{"formula": "amorphous indium gallium zinc oxide with an atomic ratio of In:Ga:Zn = 1:3:6", "case": "In atom (neighbours O at 2.11, 2.16, 2.17, 2.17 and 2.30 Å; H at 1.82 Å; nearest metal Zn at 3.16 Å; 1.82 Å from the defect) at interstitial H (charge -1; as H on metal; nearest metals In at 1.8 Å, Zn at 1.9 Å, Zn at 2.5 Å, Zn at 3.0 Å and Zn at 3.0 Å)", "xc": "HSE06 on r2SCAN geometries", "remark": "such values missed their lab check, which had only other elements; a learned potential made the glass; usually not the lowest form at this charge", "quadrupole coupling C_Q of ¹¹⁵In [MHz]": -228, "field-gradient asymmetry η": 0.54}
{"formula": "molybdenite (MoS2)", "sg": "P6_3/mmc", "case": "O–F complex (O_S–F_S), 2H polytype, at the measured lattice, charge -1, atom: Mo with 1 O at 2.06 Å, 1 F at 2.14 Å and 4 S at 2.38 to 2.41 Å, 2.1 Å from the defect", "xc": "r2SCAN ΔSCF", "remark": "such values missed their lab check, which had only other elements; less sure, as charge may have moved towards the hole", "core-level Mo 3d binding-energy shift (relative to the perfect crystal) [eV]": -0.20, "final-state (screening) part of the Mo 3d shift (relative to the perfect crystal) [eV]": -0.15}
{"formula": "tetragonal SrTiO3", "sg": "I4/mcm", "case": "Mn on Ti's site, net spin 4 μB at charge -1 and 5 μB at charge -2", "xc": "r2SCAN + one-dimensional multiphonon theory with HSE06 coupling", "remark": "the carrier changes its orbital on the way; one charge would lose its carrier to a band; depends on the cell's size; may include a distortion of the host itself; from an extrapolated curve; such values missed their lab check badly, and real capture can be far faster", "direct multiphonon capture cross-section at 300 K (electron capture at charge -1) [cm²]": 1e-20}
{"formula": "decomposition of surface-bound CH3OH to surface-bound CH2OH and H on Mo(321) with 1.2 coadsorbed C6H6 per nm²", "case": "supercell area of 1.67 nm²", "xc": "rev-vdW-DF2", "remark": "not checked against measurements", "reaction energy (each species adsorbed separately) [eV]": -0.62}
{"formula": "β-Si3N4", "sg": "P6_3/m", "case": "Fe at an interstitial site (Fe_i), neutral charge state, spin moment 2 μB, orientationally averaged", "xc": "PBEsol (partly with r2SCAN force constants) + T-matrix and Boltzmann transport", "remark": "the same calculation in r2SCAN missed its lab check; leaves out scattering by the defect's spin or reorientation; may not be converged in the phonon mesh; this method makes the pure crystal's conductivity far too high; a defect's relative effect may be much too large; rough, as an atom is too loosely held to be harmonic", "threshold defect concentration (lowering the lattice thermal conductivity at 300 K by 10%) [cm⁻³]": 9.5e+18, "threshold defect concentration (lowering the lattice thermal conductivity at 300 K by 50%) [cm⁻³]": 1.6e+20}
{"formula": "an O vacancy in amorphous In-Al oxide (In:Al = 2:1)", "case": "Fermi level at the conduction band minimum, against ½O2", "xc": "HSE06 (relaxed in HSE06)", "remark": "a learned potential made the glass; not checked against measurements", "standard deviation over sites of the formation energy (charge +2) [eV]": 0.66}
{"formula": "amorphous In-Ga oxide (In:Ga = 1:2)", "case": "O atom (bonded to 1 In and 2 Ga; 3.46 Å from the defect) at an O vacancy holding two H (charge +2; as one H on metal and a hydroxyl; the missing O was bonded to 3 Ga; nearest metals Ga at 1.8 Å, Ga at 2.3 Å, Ga at 2.7 Å, Ga at 3.0 Å and Ga at 3.0 Å)", "xc": "DFT-r2SCAN", "remark": "not checked against measurements; a learned potential made the glass; without the cell's charged background, about 0.2 eV higher per unit of positive charge; with the core hole its sign may differ", "initial-state O 1s binding-energy shift (relative to its element's mean in the defect-free film) [eV]": -0.19, "initial-state O 1s binding-energy shift (relative to the same atom without the defect) [eV]": -0.07}
{"formula": "α-cristobalite SiO2(101) with 4.9 single silanols per nm²", "case": "reaction Ga-O-H* + GaMe3 → Ga-O-GaMe2* + CH4 (next cycle's ligand exchange; following O-H* + GaMe3 → O-GaMe2* + CH4 and then O-GaMe2* + H2O → O-GaMe(OH)* + CH4 and then O-GaMe(OH)* + H2O → O-Ga(OH)2* + CH4; the grafted Ga is bonded to one O and one OH of the surface), 1.63 nm² cell", "xc": "r2SCAN+rVV10", "remark": "the starting surface has a lower form; charges from the smooth valence density", "Bader charge of the reacting O atom at the transition state [e]": -1.27, "Bader charge of the reacting H atom at the transition state [e]": 0.47, "Bader charge of the reacting Ga atom at the transition state [e]": 1.37, "Bader charge of the reacting C atom at the transition state [e]": -0.46}
{"formula": "Ge", "sg": "Fd-3m", "case": "Au_Ge at the 90° Shockley partial, Burgers vector 1/6⟨112⟩, line along ⟨110⟩, glide plane (111), core structure: glide set, with the double-period reconstruction, one defect per 16.1 Å of line", "xc": "DFT-r2SCAN", "remark": "this method missed its lab check in Si", "binding energy to the dislocation (positive if they attract, charge -1) [eV]": 1.29}
{"formula": "In_Cu at the (112)[1-10] symmetric tilt grain boundary in θ-CuAl2", "case": "one impurity atom per 0.83 nm²", "xc": "DFT-r2SCAN", "remark": "not checked against measurements", "segregation energy from a substitutional site in bulk CuAl2 (negative if bound) (most stable site) [eV]": -0.57}
{"formula": "o-HfO2", "sg": "Pca2_1", "case": "vacancy–Ti complex (Vac_O–Ti_Hf), charge -2, spin 1, on the O site with 4 Hf at a mean 2.18 Å, about C1 symmetry, nucleus: O with 2 Hf at 2.04 Å and 1 Ti at 2.19 Å, 2.19 Å from the atom with the most spin", "xc": "r2SCAN on HSE06 geometries", "remark": "the electron may be partly the host's own; the sign means little, as η is near 1", "quadrupole coupling eQVzz/h of ¹⁷O [MHz]": -1.22}
{"formula": "2H-MoTe2 (space group P63/mmc) with V replacing 3.12% of the Mo atoms (4.1×10²⁰ cm⁻³)", "case": "periodically doped bulk layered solid, neutral dopants, cell held at the pristine r2SCAN+rVV10 size and shape, no spin-orbit interaction", "xc": "r2SCAN on r2SCAN+rVV10 geometries", "remark": "not checked against measurements", "magnetic moment on V [μB]": 0.08, "magnetic moment on V's neighbors [μB]": -0.02}
{"formula": "wurtzite Al0.67Sc0.33N(0001) capacitor with short-circuited Mo(110) electrodes", "case": "8 cation planes thick, ordered alloy with zigzag chains of the rarer cation, bcc Mo strained to fit the film, abrupt single-domain model, with 1/3 N added for each outermost cation at its top interface, polarized away from the top interface", "xc": "RPBE on r2SCAN+rVV10 geometries", "remark": "the same calculation in HSE06 missed its lab check; an electrode reconstructed", "electron barrier (interface that the polarization points away from) [eV]": 1.03, "electron barrier (interface that the polarization points toward) [eV]": 1.26, "hole barrier (interface that the polarization points away from) [eV]": 1.96, "hole barrier (interface that the polarization points toward) [eV]": 1.72}
{"formula": "freestanding (010)-oriented monoclinic Hf0.5Zr0.5O2 (P21/c) thin film with a thickness of 5 cation layers", "case": "alternating Hf/Zr atomic layers, clean surfaces", "xc": "LDA on r2SCAN+rVV10 geometries", "remark": "not checked against measurements", "surface energy (mean of both faces) [J/m²]": 1.65, "energy relative to the bulk monoclinic (P21/c) phase [meV per cation]": 545.7, "magnitude of the difference between its faces' vacuum levels [eV]": 0.02}
{"formula": "SnF4(001) surface", "case": "reaction Sn(NH2)2* + 2 F* → Sn vacancy + SnF2(NH2)2(g) at a top Sn atom (originally bonded to 6 F), 1.65 nm² supercell", "xc": "RPBE//r2SCAN+rVV10", "remark": "not checked against measurements", "desorption energy of the etch product [eV]": 2.33}
{"formula": "YAl3N4", "sg": "Cm", "case": "Ag incorporated on the Y sublattice (Ag_Y), ordered alloy", "xc": "DD-RSH-CAM", "emission width at 300 K (electron capture at charge 0) [eV]": 0.50}